{"formula": "magnesium aluminate spinel", "sg": "No. 227", "case": "uniaxial ε_[110] = +2%, ε_⊥ = 0", "xc": "r2SCAN meta-GGA", "lowest Γ-point phonon frequency excluding acoustic modes (imaginary reported as negative) [1/cm]": 260.9, "ε_∞ (isotropic average)": 2.917, "n_avg (long-wavelength limit, mean over directions)": 1.708, "measured": "unstrained MgAl2O4 (Fd-3m): electronic permittivity 2.95 (square of refractive index, labelled sodium D line); unstrained MgAl2O4 (cubic spinel, Fd-3m): refractive index 1.72 (ceramic)"}
{"formula": "MgYScHfO6", "sg": "No. 146", "case": "-1.2% isotropic strain within the (0001) plane", "xc": "r2SCAN meta-GGA", "lowest Γ-point phonon frequency excluding acoustic modes (imaginary reported as negative) [1/cm]": 148.8, "ε_∞ (isotropic average)": 3.974, "n_avg (long-wavelength limit, mean over directions)": 1.994, "birefringence (n_e − n_o)": -0.031}
{"formula": "Hg4Be3Se2Te5", "sg": "No. 160", "xc": "HSE06 hybrid DFT", "calculated E_g^dir [eV]": 0.327, "orientationally averaged effective hole mass (harmonic average) [mₑ]": 0.165}
{"formula": "MnV2S4", "sg": "P-1", "xc": "HSE12", "remark": "not the ground state", "calculated E_gap [eV]": 0.00}
{"formula": "CuPt4", "sg": "No. 87", "xc": "LAK", "near-Fermi-level density of states (DOS, window half-width ≈ 0.4 eV) [states/eV per atom]": 1.021}
{"formula": "CdHg3Te4", "sg": "No. 215", "xc": "r2SCAN meta-GGA", "calculated E_gap [eV]": 0.00}
{"formula": "Pd5Pb7", "sg": "No. 107", "xc": "HSE03", "near-Fermi-level density of states (DOS, window half-width ≈ 0.4 eV) [states/eV per atom]": 0.399}
{"formula": "Na2SnTeO6", "sg": "No. 146", "case": "uniaxial [0001] strain of -2%", "xc": "DD-RSH-CAM", "calculated E_gap [eV]": 6.53}